First-principles data

- BaAg4Al6 (space group #187): DFT-r2SCAN perceptual lightness L* 84, CIELAB a* (+ red, − green) 3, CIELAB b* 1, chroma C* 3
- Mn2Pd3 (space group #139): DFT-r2SCAN R at λ = 450 nm 62 %, R at λ = 550 nm 62 %, R at λ = 633 nm 60 %, R at λ = 650 nm 59 %
- TiRhSn (space group P63/mmc): DFT-r2SCAN net magnetic moment μ 0.00 μ_B/atom
- BaV(PO4)2 (space group #12): r2SCAN+U m_h* along b 3.4 m₀, m_h* (25° from a) 48 m₀
- SrAtF (space group P4/nmm): r2SCAN+rVV10 formation enthalpy -3.03 eV/atom
- AlCrF6 (space group #163): r2SCAN+U average Al Bader charge 2.65 e, average Cr Bader charge 2.12 e, average F Bader charge -0.79 e
- Ag5BiCl12 (space group #2): r2SCAN+rVV10 formation enthalpy -0.71 eV/atom
- NaAcTe2O8 (space group #82): DFT-r2SCAN Te–O nearest-neighbor distance 1.83 Å, Na–O nearest-neighbor distance 2.58 Å, Ac–O nearest-neighbor distance 2.59 Å
- YScSe2 (space group #160): DFT-r2SCAN EFG V_zz (Y) -1.25 ×10²¹ V/m², Y quadrupolar asymmetry parameter η_Q 0.00, EFG V_zz (Sc) -0.41 ×10²¹ V/m², Sc quadrupolar asymmetry parameter η_Q 0.00, size of the Sc NMR quadrupolar coupling C_Q 2.18 MHz, highest nuclear quadrupole resonance frequency of scandium 0.468 MHz
- TaZn (space group P4/mmm): DFT-r2SCAN R at λ = 450 nm 45 %, R at λ = 550 nm 50 %, R at λ = 633 nm 52 %, R at λ = 650 nm 52 %
- Mg3Pd3In (space group #166): DFT-r2SCAN G 29.7 GPa, E-modulus 80.6 GPa, ν 0.36, ρ 6.63 g/cc, bulk modulus 92.2 GPa, elastic anisotropy (universal index) 1.7
- Ba2Cu2HfSe5 (space group #12): r2SCAN+rVV10 ∂E_g/∂p -38.2 meV/GPa, calculated volume deformation potential of the band gap a_V 2.03 eV, calculated dE_g^dir/d ln V 1.46 eV, bulk modulus 53.0 GPa
- SrIn5Ga (space group #123): DFT-r2SCAN R at λ = 450 nm 73 %, R at λ = 550 nm 74 %, R at λ = 633 nm 74 %, R at λ = 650 nm 74 %
- Sr3Se2S (space group Immm): DFT-HSE06 calculated E_gap 3.13 eV
- MgTa2Co2 (space group #127): DFT-r2SCAN perceptual lightness L* 77, CIELAB a* (+ red, − green) 1, CIELAB b* -1, chroma C* 2
- Ni2Pd3Cu (space group #123): DFT-r2SCAN volume-normalized absorption cross section of a small nanosphere in water (400–700 nm) 17 μm²/μm³, volume-normalized absorption cross section of a small nanosphere in water (700–1350 nm) 3.5 μm²/μm³